{"formula": "AlI/D0_23-ZrAl₃(110) (Al-terminated)", "xc": "rev-vdW-DF2", "vibrational zero-point energy change accompanying adsorption [eV]": 0.04, "net atoms-in-molecules (AIM) charge of the adsorbate [e]": -0.23, "ΔΦ_ads at an area of 1.47 nm² per adsorbate [eV]": 0.24, "highest harmonic vibrational frequency of the adsorbate [cm^-1]": 374}
{"formula": "180° polarization domain wall on the (110) plane of orthorhombic ZrO₂ (space group No. 29, Pca2_1)", "case": "a twin that exchanges a and b, by the operation (b,a,-c)", "xc": "r²SCAN+rVV10", "remark": "not checked against measurements", "calculated bandgap energy (of a single domain, on the supercell's k-mesh) [eV]": 4.43, "calculated bandgap energy (with the walls, on the supercell's k-mesh) [eV]": 4.25, "valence band edge relative to the single-domain value [eV]": 0.13, "Ec − Ec(single domain) [eV]": -0.05}
{"formula": "wurtzite ZnO", "sg": "P63mc", "case": "interstitial Na, charge +1, no free-carrier scattering, averaged over directions", "xc": "HSE06 (partly with r²SCAN force constants) + T-matrix and Boltzmann transport", "remark": "the same calculation in r2SCAN missed its lab check on dopants that give free carriers; the defect's scattering is probably a little low", "critical defect concentration for a 10% drop in κL at 300 K [per cm³]": 2.4e+19, "critical defect concentration for a 50% drop in κL at 300 K [per cm³]": 3.5e+20}
{"formula": "TiSi₂ thermal ALD using TiF₄ as the first precursor and SiH₃CH₃ as the second, on the Si/Ti-terminated C54-TiSi₂(131) substrate (a < b < c)", "case": "doses: 10 Pa for 2 s then 100 Pa for 10 s, with 5 s purges", "xc": "a mean-field microkinetic model on rev-vdW-DF2 (worse than guessing on published processes)", "remark": "this model missed its lab check; some by-products' volatility is assumed; saturation is unsure, as dense layers rebuild the surface; no growth of TiSi2, with solid C favoured; that may be false, as this functional puts deposition too far uphill", "net areal density of Si atoms added per cycle at 100 °C [atoms/nm²]": 0.00, "net areal density of Ti atoms added per cycle at 100 °C [atoms/nm²]": 0.00, "net areal density of Si atoms added per cycle at 200 °C [atoms/nm²]": 0.00, "net areal density of Ti atoms added per cycle at 200 °C [atoms/nm²]": 0.00, "net areal density of Si atoms added per cycle at 300 °C [atoms/nm²]": 0.00, "net areal density of Ti atoms added per cycle at 300 °C [atoms/nm²]": 0.00}
{"formula": "the gas-phase dissociation Co(CO)(NO)(thf)⁺ → Co(NO)(thf)⁺ + CO", "case": "thf: tetrahydrofuran", "xc": "ωB97M-V//ωB97X-D3(BJ)", "remark": "not checked against measurements; spin-contaminated; a ground state's spin is unsure", "energy change on dissociation at 0 K [eV]": 0.74}
{"formula": "diamond (C)", "case": "Li at a substitutional site (Li(C)), charge 0, spin 3/2, about C3v symmetry, nucleus: C with 3 C at 1.49 Å and 1 Li at 1.78 Å, 2.93 Å from the atom with the most spin, mean of 3 alike", "xc": "HSE06", "principal ¹³C hyperfine coupling constant of smallest magnitude [MHz]": 17.3, "A(¹³C) principal value (second largest in magnitude) [MHz]": 17.3, "largest-magnitude principal value of the ¹³C hyperfine tensor [MHz]": 71.4, "part of the ¹³C hyperfine constant a_iso due to core-electron spin polarization [MHz]": -20.7}
{"formula": "interstitial B at the Σ5 (310)[001] symmetric tilt grain boundary in CsCl-type NiAl", "case": "one B atom per 0.52 nm² of boundary, pulled along its normal at 0 K with the lateral lattice held, 112-site bicrystal 5.7 Å across at its narrowest with boundaries 13 Å apart, strain counted from the clean bicrystal's length, tension positive", "xc": "PBEsol", "normal stress at 0% strain [GPa]": -2.0, "normal stress at 3% strain [GPa]": 4.7, "normal stress at 6% strain [GPa]": 10.2, "normal stress at 9% strain [GPa]": 14.7, "normal stress at 12% strain [GPa]": 18.3, "normal stress at 15% strain [GPa]": 20.9}
{"formula": "reaction SiHCl3* → SiHCl2* + Cl* on Si-terminated MnP-type RhSi(011) (axes b < a < c) precovered with 3.8 CH2CHCH2 per nm²", "case": "1.58 nm² cell", "xc": "r²SCAN+rVV10//rev-vdW-DF2", "remark": "the same calculation in rev-vdW-DF2 missed its lab check on clean surfaces' barriers; the layer has a lower arrangement that the search missed; the layer rearranges into a higher form than its reference, and a lower one may exist; the saddle is mainly another motion than the bond's breaking; further bonds break past the saddle", "transition-state energy relative to the adsorbed reactant [eV]": 0.56}
{"formula": "clean (110) surface of GaAs", "case": "neutral O atom on As's site, 1.35 nm² cell", "xc": "rev-vdW-DF2//r²SCAN+rVV10", "remark": "r2SCAN+rVV10 missed its lab check; includes a rearrangement of the surface; the dopant has lost some of that site's bonds", "6th-to-2nd-layer segregation energy, negative when segregation is favoured [eV]": -0.36}
{"formula": "F/NH-terminated a-Si₃N₄ (4.3 F/nm², 4.3 NH/nm²)", "case": "etch step (*N)SiF3 + CHF3(g) → *N(CHF2) + SiF4(g) (CHF3 breaking the last Si-N back bond; once the site has reacted with 2 HF), at the Si that starts bonded to F at 1.57, F at 1.58, F at 1.58 and N at 1.67 Å, whose 1.67 Å bond breaks, 1.16 nm² cell", "xc": "RPBE//r²SCAN+rVV10", "remark": "not checked against measurements; its edge-sharing tetrahedra may be unusually reactive; one patch of a glass that a learned potential made; one site of one small amorphous model; the surface is metastable, as it has a lower form", "reaction energy ΔEr (free reactants → free products) [eV]": -0.68, "relative energy of the adsorbed product state (separated reactants = 0) [eV]": -0.53, "E_des of the gaseous product [eV]": -0.15}
{"formula": "antipolar orthorhombic (Pbca) Hf0.5Zr0.5O2 with Tb on 18.8% of the cation sites and compensating vacancies on 4.69% of the O sites", "case": "stress-free, one quasi-random Hf13Zr13Tb6O61 cell", "xc": "PBEsol", "remark": "not checked against measurements; the antipolar phase is strongly distorted; a more distorted form of the stress-free antipolar phase is lower", "pseudocubic short-axis length [angstrom]": 5.109, "intermediate pseudocubic lattice constant [angstrom]": 5.134, "longest edge of the pseudocubic cell [angstrom]": 5.220}
{"formula": "elementary step AlI₃* → AlI₂* + I* on Al₃Ta(110) (Al termination) with N(CH₃)₂ pre-adsorbed at 3.6 per nm²", "case": "1.4 nm² cell", "xc": "harmonic transition-state theory on r²SCAN+rVV10//rev-vdW-DF2", "remark": "the same calculation in rev-vdW-DF2 missed its lab check on clean surfaces' barriers; the layer rearranges into a higher form than its reference, and a lower one may exist; no saddle, and the path may rise further; may be too fast, as any rise to the separated fragments isn't counted", "log10 of the unblocked reaction probability per gas-surface encounter at 300 °C (no blocking by the layer)": -0.1}
{"formula": "wurtzite GaN", "sg": "P63mc", "case": "Mn on Ga's site next to Sn on Ga's site, charge 0, spin 5/2, about C1 symmetry, nucleus: Sn with 4 N at 2.00 to 2.05 Å, part of the defect, 3.24 Å from the atom with the most spin", "xc": "DD-PBE0 on HSE06 geometries", "remark": "the isotropic part lacks core polarization", "Fermi contact term of the ¹¹⁹Sn hyperfine interaction [MHz]": -28.4, "A_dip(¹¹⁹Sn) (A∥ = A_iso + 2A_dip) [MHz]": -1.10}
{"formula": "non-crystalline In-Ga oxide of metal composition In:Ga = 1:1", "case": "In atom (bonded to 6 O at 2.07 to 2.36 Å), defect-free, quenched sample 8", "xc": "LAK on r²SCAN geometries", "remark": "such values missed their lab check, which had only other elements; a learned potential made the glass", "C_Q(¹¹⁵In) [MHz]": 179}
{"formula": "cubic GaP", "case": "interstitial Ge (Geᵢ), in the lowest form on its migration path", "xc": "PBEsol", "remark": "a rival form or path lies close; not checked against measurements", "Ω_rel at q = 0 [Å3]": 24.7}
{"formula": "tetragonal rutile SnO₂", "case": "Zn on the Sn site (Zn(Sn)), charge 0, spin 1, about C2v symmetry, nucleus: Sn with 6 O at 2.05 to 2.08 Å, 4.8 Å from the atom with the most spin, mean of 4 alike", "xc": "DD-PBE0 on HSE06 geometries", "remark": "a lower, rearranged state exists", "site spin magnetisation (Voronoi-cell integration) [electrons]": 0.000}
{"formula": "fragmentation of surface-bound Si₃H₈ into surface-bound SiH₃SiH₂ and SiH₃ on silicon-terminated Mo₃Si(110) with 8.9 predeposited silicon atoms per square nanometer", "case": "1.35 nm² cell", "xc": "harmonic transition-state theory on RPBE//rev-vdW-DF2", "log10 of the reverse rate constant in s⁻¹ at 300 °C, per site at unit coverages": -5.9, "log10 of the reactive sticking probability at 300 °C": -15.3}
{"formula": "fluorinated (-111) surface of monoclinic HfO₂ with 18.3 fluorine atoms per square nanometer", "case": "recoil ejection of HfF from the surface, kick along the outward normal to the group HfF as a whole with ligands that it shared with its neighbours, which has 3 Hf-O, 3 Hf-F and 1 F-Hf bonds to the surface and whose Hf lies 2.23 Å below the highest atom, 1.31 nm² cell at 0 K, one trajectory after a recoil of 22.28 eV, the departing fragment being the kicked atoms with any ligands that hung on them, less any that have broken away", "xc": "r²SCAN molecular dynamics", "E_kin,n of the outgoing fragment at 103.39 fs [eV]": 4.76, "E_kin,n of the outgoing fragment at 127.19 fs [eV]": 4.27, "E_kin,n of the outgoing fragment at 151.1 fs [eV]": 3.86, "E_kin,n of the outgoing fragment at 179.19 fs [eV]": 3.77, "E_kin,n of the outgoing fragment at 206.18 fs [eV]": 3.11, "E_kin,n of the outgoing fragment at 233.1 fs [eV]": 3.14}
{"formula": "α-quartz SiO₂", "case": "interstitial B (Bᵢ), net spin 0 μB at charge -1 and 1 μB at charge -2, in a metastable form at charge -2", "xc": "r2SCAN", "remark": "from an extrapolated curve; such values missed their lab check", "lattice relaxation energy in charge state -2, starting from the relaxed structure of charge state -1 [eV]": 1.24, "Huang-Rhys parameter for charge state -2, from the relaxed geometry of charge state -1": 33}
{"formula": "the reaction N2H4* → 2 NH2* on Ru(0001) precovered with 3.1 Me-amd per nm²", "case": "1.59 nm² cell, Me-amd: N,N'-dimethylacetamidinate", "xc": "RPBE//rev-vdW-DF2", "remark": "not checked against measurements", "energy change of the surface reaction, each species adsorbed on its own [eV]": -2.08}
{"formula": "IrO2", "sg": "P42/mnm", "case": "Ar migration by the interstitial mechanism", "xc": "r²SCAN+rVV10 on rescaled r²SCAN geometries", "remark": "not checked against measurements; the small cell strains the saddle, raising its energy", "classical migration barrier in the [001] direction (no zero-point correction) [eV]": 0.23, "ZPE-corrected migration barrier in the [001] direction (ZPE from r2SCAN) [eV]": 0.21}
{"formula": "CH₃OH* dissociation into CH₃* and OH* on O-precovered Ir(111) (9.7 O/nm²)", "case": "1.03 nm² cell", "xc": "r²SCAN+rVV10//rev-vdW-DF2", "remark": "the same calculation in rev-vdW-DF2 missed its lab check on clean surfaces' barriers; the barrier may be too high, as the path starts above the reactants' lowest state; the layer rearranges into a higher form than its reference, and a lower one may exist; the search may have missed a lower arrangement of the layer", "ETS relative to the gas-phase reactant [eV]": 1.63, "transition-state energy relative to that on the clean surface, both referenced to the gas phase [eV]": 0.21}
{"formula": "gold interfacial diffusion at the coincidence-lattice interface of Ir(111) against O-terminated SiO₂ α-quartz (0001)", "case": "matched at 13:4 surface cells, rotated by 13.9°, SiO2 strained by -0.4% and -0.4%", "xc": "r2SCAN", "remark": "this method missed its lab check; an idealized interface", "segregation energy from the Ir lattice interior, most stable bulk site as reference (negative = stable segregation) [eV]": -1.56}
{"formula": "B1 P1", "sg": "F-43m", "case": "P on B's site at the P core of the 30° Shockley partial, Burgers vector 1/6⟨112⟩, line along ⟨110⟩, glide plane (111), core structure: glide set, with its core atoms paired along the line, one defect per 12.8 Å of line", "xc": "r2SCAN", "remark": "not checked against measurements", "ε(+1/0) − E_VBM,bulk at the core [eV]": 0.47, "charge transition level ε(+2/+1) in the bulk, relative to the VBM [eV]": 0.80, "charge transition level ε(+1/0) in the bulk, relative to the VBM [eV]": 1.17}
{"formula": "polar orthorhombic HfO₂ (space group Pca2_1) with 12.5% of the cations replaced by Y and 6.25% by Mo", "case": "stress-free, one quasi-random Hf26Y4Mo2O64 cell, lowest unconstrained path found for polarization reversal in 32 formula units", "xc": "HSE06 on r²SCAN+rVV10 geometries", "remark": "the saddle is unconfirmed", "calculated bandgap energy (at the transition state) [eV]": 3.24}
{"formula": "bare Al(111) facet", "case": "reaction Ni(CO)4 → Ni(CO)3* + CO* (dissociative adsorption), 1.10 nm² cell", "xc": "r²SCAN+rVV10", "remark": "not checked against measurements", "ΔE_ads before reaction (negative if bound) [eV]": -0.49, "product energy referenced to the separated reactants [eV]": -0.83, "energy of reaction from isolated reactants to product, at the best site identified [eV]": -0.90}
{"formula": "bare AlN(10-10)", "case": "etch step CCl4(g) → CCl3 (on 2 Al) + Cl (on 1 Al), where the CCl3 is held only through its Cl, with no bond from its C to the surface (CCl4 breaking its C-Cl bond), 0.93 nm² cell", "xc": "rev-vdW-DF2//r²SCAN+rVV10", "remark": "not checked against measurements", "activation barrier relative to the adsorbed reactants [eV]": 0.24, "transition-state energy relative to the separated reactants [eV]": -0.68}
{"formula": "interstitial O₂ in a-InGaZnO with In:Ga:Zn = 3:1:1", "case": "mean over sites beside voids", "xc": "HSE06 (relaxed in HSE06)", "remark": "a learned potential made the glass; not checked against measurements, and a related check on crystals missed", "E_CBM - E(2−/−) [eV]": 0.14}
{"formula": "N on O's site near the interface of amorphous Al2O3 on β-Ga2O3(-201)", "case": "5.9 Å into the β-Ga2O3 from interface 1", "xc": "TASK", "remark": "one site in one model; shallow levels aren't counted", "most stable charge state q with Fermi level at the valence-band maximum of β-Ga₂O₃ [e]": 1, "stable charge with the Fermi level at the CBM of β-Ga₂O₃ [e]": -1}
{"formula": "MgZnO2 (Pmc21) with Cl on 3.12% of the O sites (1.3×10²¹ cm⁻³)", "case": "ordered alloy, periodic array of neutral dopants, site beside 2 Mg and 2 Zn, at the undoped r2SCAN lattice, site symmetry m, no spin-orbit coupling", "xc": "r2SCAN", "remark": "not checked against measurements; another form is close in energy, and other methods may prefer it", "EF − EC [eV]": 1.074}
{"formula": "amorphous In-Ga-Zn oxide (In:Ga:Zn = 1:1:2)", "case": "O atom (bonded to 1 Ga and 3 Zn at 1.87 to 2.02 Å), defect-free, quenched sample 8", "xc": "r²SCAN with semicore states", "remark": "such values missed their lab check; a learned potential made the glass", "C_Q (e²qQ/h) of ¹⁷O [MHz]": -1.76}
{"formula": "Ge(111) surface with each topmost Ge atom bonded to one H atom", "case": "etch step (*Ge)GeH2(OH) + H2O(g) → *GeH + GeH2(OH)2(g) (H2O breaking the last Ge-Ge back bond), 1.25 nm² cell", "xc": "RPBE//r²SCAN+rVV10", "remark": "not checked against measurements", "energy of adsorption before reaction (negative = favourable) [eV]": 0.02, "reaction energy ΔEr (free reactants → free products) [eV]": 0.05, "relative energy of the adsorbed product state (separated reactants = 0) [eV]": 0.25, "E_des of the gaseous product [eV]": -0.20}